formula & space group & system & method & result & experiment \\
\hline
Pt$_3$Pd/Ir(111) at 50 °C & - & - & VASP (RPBE) & ε$_d$ -2.36 eV; lowest swap energy with the first subsurface layer 0.44 eV; atop M–CO stretch frequency 488 cm-1; desorption temp. 326 K; CO* coverage 0.29 ML & - \\
cadmium diphosphate & #12 & - & r2SCAN+D4 & formation energy per atom -2.16 eV atom⁻¹ & - \\
CuLaAs$_2$ & #129 & - & PBEsol & formation energy per atom -0.89 eV atom⁻¹ & - \\
Br|Si3|H at +1.5% strain with 16×10¹² electrons per cm² & - & - & r2SCAN & bandgap Stark shift 33 meV; t$_{CET}$ 1.45 nm & - \\
(101)-oriented Ga$_2$CoMg surface & #62 & spin polarisation off & r2SCAN & E$_{surf}$ 1.35 J m-2 & - \\
Zn$_2$AgRh & #123 & - & r2SCAN & V/N 14.2 Å3/atom & - \\
AlReLi & #129 & - & a learned potential, on a structure that the potential relaxed and DFT didn't & MLIP-relaxed volume (no DFT relaxation) 15.02 Å3/atom; ΔE$_f$ with both energy and relaxation from an ML potential instead of DFT -0.154 eV atom⁻¹; MLP-predicted formation energy with respect to competing phases for a structure relaxed by the MLP only, without DFT 62 meV per atom & - \\
BaRh2 & Imma & - & r2SCAN & calculated E$_g$ 0.00 eV & BaRh2 (C15, Fd-3m): band gap = 0 eV (a metal, no gap) \\